According to r2SCAN+rVV10, a surface Ti atom (bonded to 5 N, and to O of the adsorbate; level with the adsorbate-free surface's top heavy atom; one of 2 alike) beside reacted EtCOOH (split into C3H5O2 (on Ti) and H (on Ti)) on TiN(100) (clean surface) (coverage 0.86 × 10¹⁴ cm⁻²) (remark: other products may be lower) has a distance from Ti to its nearest bonded N neighbour of 2.12 Å, a longest Ti–N bond of 2.14 Å and a d(Ti–O_ads) of 2.06 Å.